DFT results

Mn₄Rh₅Zn in #123; r2SCAN; D(E_F) 0.71 per eV per atom
Ti₈C₄ON₃ in #166; r2SCAN; interband contribution to ε_2 at 0.5 eV 39; interband contribution to ε_2 at 0.75 eV 15; interband contribution to ε_2 at 1 eV 17; interband contribution to ε_2 at 1.25 eV 12; interband contribution to ε_2 at 1.5 eV 7.9; interband contribution to ε_2 at 2 eV 5.8